Computed values

Cleavage on the (100) plane of Ru-Ti compound RuTi (Pm-3m, cubic) (interlayer spacing 1.53 Å at the cut, Ti termination on one face and Ru on the other) was studied in PBEsol on rescaled r2SCAN geometries (remark: not checked against measurements; may be of another magnetic state), where its relaxed work of separation (both faces together, in the 1×1 cell) equals 6.55 J/m², its rigid work of separation (both faces together, unrelaxed) equals 7.21 J/m² and its peak traction (in rigid separation, estimated at r2SCAN's peak opening) equals 43.0 GPa. Within PBEsol on r2SCAN geometries, Pd at the Ti position in Ti<sub>3</sub>SiC<sub>2</sub> (P6<sub>3</sub>/mmc, hexagonal) (energetically preferred site among the inequivalent ones) (remark: not checked against measurements) is found to have a solution energy (against bulk Pd and bulk Ti) of 2.95 eV. CH<sub>3</sub>CH<sub>2</sub>I* → CH<sub>2</sub>CH<sub>2</sub>I* + H* on Ru(0001) with 3.1 nm⁻² of preadsorbed N,N'-dimethylacetamidinate (1.59 nm² cell, Me-amd: N,N'-dimethylacetamidinate) was studied in RPBE//rev-vdW-DF2 (remark: any barrier to entering the layer is left out; only an estimate, as no saddle converged; a reactant or product has no intact minimum; further bonds break past the saddle), where its energy of the transition state relative to the gas-phase reactant equals 2.63 eV. a shorted capacitor of polar (Pca21) HfO2 (001) between W(110) electrodes (8 cation planes thick, bcc W strained to fit the film, abrupt single-domain model, polarization counted from cubic fluorite, with 1/2 N added for each outermost cation at its top interface, polarized toward the top interface) was studied in RPBE on r2SCAN+rVV10 geometries (remark: not checked against measurements), where its out-of-plane electric field in the film (negative if it opposes the polarization) equals 1.1 MV/cm. Randomly placed Nb atoms on Al sites in Cu-Al compound CuAl<sub>2</sub> (I4/mcm, tetragonal) (2.9 defects per 100 lattice sites, i.e. 4% of the Al sublattice) was studied in r2SCAN on PBEsol geometries (remark: many defects may have changed form on relaxing), where its rough share of the projected density of states at the Fermi level (on Cu) equals 46 %, its rough share of the projected density of states at the Fermi level (on Al) equals 35 % and its rough share of the projected density of states at the Fermi level (on Nb) equals 19 %. Within r2SCAN+rVV10, the etch step (*N)(*O)2SiF + HF(g) + HF(g) → (*N)(*O)SiF2 + *OH + HF(g) (HF breaking the Si-O back bond, with a second HF as the proton's relay) on amorphous Si<sub>2</sub>N<sub>2</sub>O surface with 1.7 NH<sub>2</sub>/nm², 3.4 OH/nm² and 3.4 NH/nm² (Si with F at 1.59 Å, O at 1.62 and 1.62 Å and N at 1.70 Å in the initial state, 1.62 Å bond ruptured, 1.18 nm² per cell) (remark: its edge-sharing tetrahedra may be unusually reactive; one patch of a glass that a learned potential made; one site of one small amorphous model; the surface is metastable, as it has a lower form) is found to have a length of the new Si-F bond in the product of 1.58 Å and a length of the new O-H bond in the product of 0.97 Å. Hf(CH2)(CH3)Cp2 adsorbed on Si-terminated HfSi(210) (axes b < c < a) was studied in rev-vdW-DF2 (remark: this method missed its lab check), where its formation energy (against Hf(s), CH4(g) and H2(g)) equals 9.50 eV. Vacancy-mediated migration of Ir in tantalum aluminum carbide (Ta<sub>2</sub>AlC) (P6<sub>3</sub>/mmc, hexagonal) (substituting for Al, as a complex with a vacant Al site) was studied in r2SCAN (remark: this method missed its lab check), where its activation energy of diffusion at a fixed vacancy concentration equals 0.98 eV. Within HSE06, Sb at the Y position in bixbyite Y<sub>2</sub>O<sub>3</sub> (most favourable atomic arrangement for each defect charge) (remark: not checked against measurements) is found to have a lowest principal value of the elastic dipole (positive if it expands the crystal) (charge -2, Fermi level at the valence band top) of 10.8 eV, a middle principal value of the elastic dipole (positive if it expands the crystal) (charge -2, Fermi level at the valence band top) of 14.8 eV and a highest principal value of the elastic dipole (positive if it expands the crystal) (charge -2, Fermi level at the valence band top) of 15.1 eV. Within PBE0-D3(BJ) on r2SCAN+rVV10 geometries, the reaction Si-C + H2S → Si-SH + H-C of one molecule with one Si-C bond in organosilicate glass (SiCOH) with CH2 as a quarter of its bridges (modelled as Si32C16O48H32) (at one 1.86 Å bond picked as typical, with the attacked Si bonded to 2 O and 2 C, and the leaving C to 2 H and 2 Si at angles of 107°, 110° and 115° to the bond) (remark: the glass is a bond-switching model) is found to have a computed gap of the cell at Γ (before the molecule comes) of 7.13 eV, a computed gap of the cell at Γ (with the molecule beside it, before it reacts) of 6.80 eV, a computed gap of the cell at Γ (at the transition state) of 5.00 eV and a computed gap of the cell at Γ (in the product) of 6.77 eV. Within HSE06 ΔSCF on r2SCAN geometries, a pair made of F at the O position and Ta at the Hf position in ordered Hf<sub>0.5</sub>Zr<sub>0.5</sub>O<sub>2</sub> (Pc, monoclinic) (polar orthorhombic phase, Hf and Zr in alternate (001) planes, charge -2, on the O site with 2 Hf at 2.13 to 2.25 Å and 2 Zr at 2.13 to 2.26 Å, atom: Hf with 6 O at 2.05 to 2.21 Å and 1 F at 2.18 Å, 2.2 Å from the defect) (remark: such values missed their lab check, which had only other elements; the frozen core may make Hf's shifts 10 to 20% too large) is found to have a core-level Hf 4f binding-energy shift (relative to the perfect crystal) of -0.21 eV. Within r2SCAN+rVV10, the reaction La-O + CH3OH → La-OCH3 + H-O of one molecule with one La-O bond in vitreous La<sub>2</sub>O<sub>3</sub> (attack at the La of one LaO7 unit, on a typical 2.48 Å bond whose leaving O is shared by 4 La at 93°, 98° and 103° to it) (remark: this method missed its lab check on reaction energies; a learned potential made the glass; other bonds change too; the search is unsure in glasses with a metal; the molecule falls apart with no barrier; the attacked bond doesn't fully break) is found to have a reaction energy (from the free gas and the empty glass, negative if favourable) of 0.19 eV. Within rev-vdW-DF2, the band of the rock of CH3 bonded to N (the highest in wavenumber of 3 such; one mode per cell) at the reacting site after the step SiMe3(NMe2) → SiMe3* + NMe2* on clean Ag(111) surface (A<sub>cell</sub> = 1.2 nm²) (remark: such values missed their lab check in r2SCAN+rVV10; the product may have lower forms) is found to have a harmonic wavenumber of 1167 cm-1. Within HSE06, Cu on Dy's site in Dy2O3 (Ia-3) (on the 8a site with 6 O neighbours at a mean 2.28 Å) is found to have a distance from the Cu atom to its nearest neighbour, O (charge -1) of 2.08 Å, a displacement of the Cu atom from the lattice site (charge -1) of 0.00 Å, a distance from the Cu atom to its nearest neighbour, O (charge -2) of 1.87 Å and a displacement of the Cu atom from the lattice site (charge -2) of 1.09 Å. the reaction CH<sub>3</sub>CHCH<sub>2</sub>* → CH<sub>2</sub>CHCH<sub>2</sub>* + H* on Si-terminated IrSi(011) (axes b < a < c) precovered with 15.3 Si per nm² (lateral cell area: 1.57 nm²) was studied in harmonic transition-state theory on r2SCAN+rVV10//rev-vdW-DF2 (remark: the same calculation in rev-vdW-DF2 missed its lab check on clean surfaces' barriers; the surface itself rearranges; an adsorbed state may be short-lived; the barrier may be too high, as the path starts above the reactants' lowest state; the layer is metastable), where its log10 of the backward rate constant in s⁻¹ (300 °C, per site at unit coverages) equals -2.2. Within HSE06 on r2SCAN geometries, a Ga atom (neighbours O at 1.77, 1.87, 1.88 and 1.89 Å; nearest metal Ga at 2.79 Å; 7.16 Å from the defect) at an O vacancy holding one H (charge 0; as H on metal; the missing O was bonded to 3 Ga; nearest metals Ga at 2.0 Å, Ga at 2.1 Å, Ga at 2.1 Å, Ga at 3.0 Å and Ga at 3.2 Å) in amorphous Ga2O3 (remark: not checked against measurements; a learned potential made the glass; this method's Ga and In couplings were 30 to 70% too small in two measured radicals; the isotropic part lacks core polarization; this form is never the stable one in HSE06) is found to have an isotropic ⁶⁹Ga hyperfine coupling of 36.5 MHz, a principal ⁶⁹Ga hyperfine value (smallest in size) of 34.8 MHz, a principal ⁶⁹Ga hyperfine value (middle in size) of 35.1 MHz and a principal ⁶⁹Ga hyperfine value (largest in size) of 39.5 MHz. Within harmonic transition-state theory on RPBE//rev-vdW-DF2, the dissociation SiH<sub>2</sub>Cl<sub>2</sub>* → SiHCl<sub>2</sub>* + H* on the mixed Ru/Si-terminated RuSi(110) surface (CsCl structure) precovered with 3.1 PF<sub>3</sub> per nm² (lateral cell area: 0.97 nm²) is found to have a log10 of the backward rate constant in s⁻¹ (300 °C, per site at unit coverages) of 10.4 and a log10 of the reaction probability per collision from the gas (300 °C, if the layer doesn't block it) of -6.4. An O atom (bonded to 1 In and 3 Zn; 3.04 Å from the defect) at interstitial H (charge -1; as a hydroxyl; nearest metals In at 2.2 Å, Zn at 2.3 Å, Zn at 2.3 Å, Zn at 2.5 Å and Zn at 2.8 Å) in amorphous In-Zn oxide (In:Zn = 1:1) was studied in r2SCAN (remark: such values missed their lab check; a learned potential made the glass; it may ionize in a larger cell; metals trap two of the electrons, and in HSE06 such forms are almost never as stable as charge +1), where its quadrupole coupling C_Q of ¹⁷O equals 1.96 MHz and its field-gradient asymmetry η equals 0.51. the elementary step SiH<sub>2</sub>I<sub>2</sub>* → SiH<sub>2</sub>I* + I* over Ni/Si-terminated NiSi(111) with 7.8 Ni adatoms per nm² (lateral cell area: 1.16 nm²) was studied in harmonic transition-state theory on r2SCAN+rVV10//rev-vdW-DF2 (remark: the same calculation in rev-vdW-DF2 missed its lab check on clean surfaces' barriers; a bond is so stretched that an adsorbate may be little more than its pieces; the path may rise further; only an estimate, as no saddle converged; further bonds break past the saddle), where its log10 of the backward rate constant in s⁻¹ (300 °C, per site at unit coverages) equals 8.3. Within r2SCAN+rVV10, the reaction HF(g) → F(surface) + 1/2 H2(g) on initially bare W(100), after adsorbing 5.0 F per nm² (0.80 nm² cell) (remark: this method missed its lab check; r2SCAN+rVV10's magnetism here may be an artefact) is found to have a mean reaction energy (from zero up to this coverage) of -1.97 eV. A C atom (bonded to H and 2 C; C-C 1.36 to 1.48 Å; one of 4 alike) of adsorbed MgCp2 (with a ligand detached from its metal) on adsorbate-free β-Si<sub>3</sub>N<sub>4</sub>(0001) (areal coverage of 0.67 per square nanometer) was studied in r2SCAN on r2SCAN+rVV10 geometries (remark: the surface is metastable, as it has a lower form; partly dissociated, with a bond stretched by over 18%; at best metastable, as a reacted form is lower), where its Bader charge of C (ground state) equals -0.14 e, its Bader charge of C (with the core hole, counting its charge) equals -1.19 e, its adsorbate's gain of Bader electrons with the core hole (which overstates the charge transfer) equals 0.19 and its range of the initial-state C 1s shifts over the like atoms (highest less lowest) equals 0.43 eV. N on Si's site near the interface of pseudomorphic Si0.75Ge0.25 on Si(001) (2.4 Å into the Si from interface 1, at a site bonded to 4 Si) was studied in r2SCAN (remark: one site in one model; the same calculation in HSE06 missed its lab check), where its effective correlation energy U (charge 0) equals 0.54 eV. Within r2SCAN on HSE06 geometries, Zn on Si's site in zinc-blende SiGe (F-43m) (an ordered alloy, charge 0, spin 1, about C3v symmetry) (remark: probably depends on the cell's size) is found to have a net spin on all the Ge atoms of 1.13 electrons, a net spin on all the Si atoms of 0.74 electrons and a net spin on all the Zn atoms of 0.13 electrons. Within r2SCAN, an O atom (bonded to 1 Ga and 2 Zn; to 1 Ga and 3 Zn without the defect; 3.38 Å from the defect) at interstitial H (charge +1; as a hydroxyl; nearest metals Zn at 2.5 Å, Zn at 2.5 Å, Ga at 2.7 Å, Zn at 2.9 Å and Zn at 3.3 Å) in amorphous Ga-Zn mixed oxide with a molar Ga-to-Zn ratio of 1:5 (remark: not checked against measurements; a learned potential made the glass; without the cell's charged background, about 0.2 eV higher per unit of positive charge; with the core hole its sign may differ) is found to have an initial-state O 1s binding-energy shift (relative to its element's mean in the defect-free film) of 0.10 eV and an initial-state O 1s binding-energy shift (relative to the same atom without the defect) of -0.08 eV. O_i near the SiO<sub>2</sub>/Al<sub>0.25</sub>Ga<sub>0.75</sub>N interface, both polar faces of Al<sub>0.25</sub>Ga<sub>0.75</sub>N (2.4 Å into the Al0.25Ga0.75N from interface 2, the N face, (000-1), of Al0.25Ga0.75N against SiO2, bonded to 2 Al + 2 Ga at charge +2, bonded to 2 Al + 1 Ga at charge -2) was studied in TASK (remark: one site in one model; includes a wider rearrangement of the stack; the defect moves or rebonds away from this site; the same calculation in HSE06 missed its lab check), where its transition level above valence band of Al0.25Ga0.75N (+2/0) equals 1.23 eV. Within rev-vdW-DF2, the transition state for diffusion of Cl into the Si-terminated hexagonal MoSi2(10-11) surface (1.4 Cl atoms/nm², between its most stable site on the surface and that up to 2.15 Å deep) (remark: the saddle leads to a state with a displaced host atom) is found to have a height of Cl above the clean surface's top atoms of -2.86 Å, a distance from Cl to the nearest Si of 2.11 Å, a distance from Cl to the nearest Mo of 2.28 Å and a Bader charge of Cl of -0.93 e. The recoil ejection of AlF from the surface of initially clean Al(111) surface with F at a coverage of 10.9 × 10¹⁴ cm⁻² (AlF kicked as a unit along the outward surface normal, shared ligands included, bound by 6 Al-Al and 1 F-Al bonds, Al 4.28 Å below the topmost atom, 0.83 nm² supercell, T = 0 K, one 4.375 eV recoil trajectory) was studied in r2SCAN molecular dynamics, where its largest displacement in the slab (as the AlF comes clear) equals 2.42 Å. Within r2SCAN, an H atom (neighbours Zn at 1.74 Å (which has 3 O), Zn at 1.79 Å (4 O); nearest O at 2.54 and 2.56 Å) at interstitial H (charge -1; as H on metal; nearest metals Zn at 1.7 Å, Zn at 1.8 Å, Zn at 2.3 Å, Zn at 2.4 Å and Zn at 2.7 Å) in amorphous Ga-Zn oxide (Ga:Zn = 1:1) (remark: such values missed their lab check, which had only other elements; a learned potential made the glass; usually not the lowest form at this charge; includes a lasting rearrangement of the glass) is found to have a quadrupole coupling C_Q of ²H of 0.035 MHz and a field-gradient asymmetry η of 0.49. An In atom (bonded to 5 O at 2.08 to 2.14 Å) in amorphous-phase In<sub>2</sub>O<sub>3</sub> (defect-free, melt-quenched sample 7) was studied in HSE06 on r2SCAN geometries (remark: such values missed their lab check, which had only other elements; a learned potential made the glass), where its quadrupole coupling C_Q of ¹¹⁵In equals 227 MHz. aqueous-phase rupture of the Si–O linkage by the OH⁻ ion in titanium silicate modeled as the cluster SiF<sub>3</sub>-OTi(OH)<sub>3</sub> (3 extra explicit H2O, [etchant] = 1 M, associative pathway) was studied in LC-ωPBE-D3(BJ)/SMD//B3LYP-D4 (remark: this method missed its lab check; includes the metal's uptake of water; the metal may hold too few waters; forms with a further bridge, which can be much lower, were left out), where its Gibbs energy of the fourth transition state relative to the separated reactants (Si-O breaks, 25 °C) equals -6.1 kJ/mol and its Gibbs energy of the product complex relative to the separated reactants (25 °C) equals -51.3 kJ/mol. Within r2SCAN+rVV10, a surface Al atom (bonded to 5 O; 1.7 Å below the adsorbate-free surface's top heavy atom) beside the adsorbed product of the step WF5* → WF4* + F* (earlier: WF6 dissociates at its bond to F) on bare α-Al2O3(0001) (coverage 0.73 per nm²) (remark: the product may have lower forms) is found to have a shortest bond length Al-O of 1.73 Å and a longest bond length Al-O of 2.04 Å. Al-terminated D0₂₃-ZrAl<sub>3</sub>(110) with adsorbed Al(N(CH<sub>3</sub>)<sub>2</sub>)3F was studied in RPBE//rev-vdW-DF2 (remark: the same calculation in rev-vdW-DF2 missed its lab check), where its formation energy (against Al(s), CH4(g), NH3(g), HF(g) and H2(g)) equals 4.04 eV.